The (110) surface of RaB2O4 (Pnnm) was studied in r2SCAN+rVV10, where its surface energy equals 0.67 J m⁻².
Within r²SCAN, LaNb2N4 (Cmcm) is found to have a mass density of 7.23 g/cm3, an energy relative to competing phases of -12 meV/atom, an energy of cohesion of 6.50 eV per atom and a D(E$_F$) of 0.19 per eV per atom.